Computed values

formula; symmetry; case; functional; density of states within about 0.2 eV of the Fermi energy [states/eV per atom]
Cu2TlSe2; No. 139; (1 0 1) surface, 7.3-Å-thick slab; r2SCAN; 0.367